First-principles data

Within ωB97M-V//ωB97X-D3(BJ), the gas-phase dissociation SiCl2(NMe3)⁺ → SiCl(NMe3) + Cl⁺ (remark: not checked against measurements) is found to have an energy of dissociation at 0 K of 10.13 eV.

The (Va_S–H_i) defect complex in zinc-blende ZnS (most stable configuration of each charge state) was studied in r²SCAN (remark: the pair may not be bound; one charge would lose its carrier to a band; not checked against measurements), where its (+3/+1) thermodynamic transition level above the valence band edge equals -0.24 eV, its pressure coefficient of ε(+3/+1) − EV equals -109 meV/GPa and its rate of change with pressure of EC − ET for the (+3/+1) level equals 167 meV/GPa.

Within r²SCAN-D4/SMD//B3LYP-D4, the reaction of the F⁻ anion with Ge(SiH3)2(OH)–SiH3 (model compound for SiGe) that cleaves the Ge–Si linkage in water (3 extra explicit H2O, [etchant] = 1 M, associative pathway) (remark: this method missed its lab check; ωB97M-V's barriers for Ge and SiGe are far above those from measured etch rates) is found to have a Gibbs energy of activation at 25 °C taken as the largest increase from the reactants or any preceding minimum of 140.8 kJ/mol and a log10 k (Eyring, per bond, k in s⁻¹, 25 °C, 1 M etchant) of -11.9.

Within r²SCAN+rVV10, magnesium-doped wurtzite ZnO (50% of cation sites) ((0001) film, +3% biaxial strain, Zn24Mg24O48 SQS cell, homogeneous polarization switching via the h-BN-like structure) is found to have a spontaneous polarisation along c, taken as half the switched charge of 62.7 μC/cm², an average anion displacement during polarization switching, measured against the cations of 0.889 angstrom and an effective charge per anion over the polarisation reversal path of -2.09 e.

Tetrakis(dimethylamido)hafnium adsorbed on a full inhibitor layer of trimethoxy(phenyl)silane (bound by SiPh(OMe)3 + H* → SiC8H11O2* + CH4O; 2.5 per nm²), less one molecule per cell, on amorphous HfO2 surface with an OH density of 6.7 nm⁻² (supercell area 1.19 nm², p_gas = 10 Pa) was studied in transition-state theory on optB88-vdW//r²SCAN+rVV10 (remark: not checked against measurements; one patch of a glass that a learned potential made; the reference layer relaxed to a lower form; with estimated vibrations), where its log10 of the equilibrium fractional coverage by the intact molecule at 250 °C, ignoring reactions equals -4.1.

Within BEEF-vdW on rescaled rev-vdW-DF2 geometries, the Si-terminated NiSi2(111) slab with Sb substituted at one Si site 3.0 Å below the surface (remark: the same calculation in rev-vdW-DF2 missed its lab check on pure metals) is found to have an E_form(Sb_Si) with respect to SbH3(g) − 3/2 H2(g) and solid Si of 0.38 eV and a ΔE_seg (this site minus the equivalent site at 4.6 Å depth) of -0.03 eV.

Within r²SCAN ΔSCF on r²SCAN+rVV10 geometries, a surface Zr atom (bonded to 6 O, and to O of the adsorbate; 1.6 Å below the adsorbate-free surface's top heavy atom) beside reacted tBuCOOH (split into C5H9O2 (on Zr) and H (on O)) on hydroxylated monoclinic ZrO2(-111), with 4.5 bridging OH per nm² (coverage 0.75 per nm²) (remark: its lab check passed, but had no case like this; its calibration, in a metal, may not carry over; other products may be lower; less sure for a transition metal in a compound) is found to have an EB(Zr 3d5/2) (adsorbate-free surface E_vac = 0, calibrated to one experimental line) of 186.08 eV.

An O atom (bonded to 3 In and 1 Zn; 2.98 Å from the defect) at an O vacancy (charge +2; the missing O was bonded to 3 In and 1 Zn; nearest metals Zn at 1.9 Å, In at 2.3 Å, In at 2.6 Å, In at 2.7 Å and In at 3.2 Å) in amorphous In-Zn mixed oxide with a molar In-to-Zn ratio of 2:1 was studied in r²SCAN (remark: not checked against measurements; a learned potential made the glass; without the cell's charged background, about 0.2 eV higher per unit of positive charge; with the core hole its sign may differ), where its initial-state O 1s core-level binding energy shift relative to the O average in the defect-free film equals 0.03 eV and its initial-state ΔBE(O 1s) vs. the same atom without the defect equals 0.01 eV.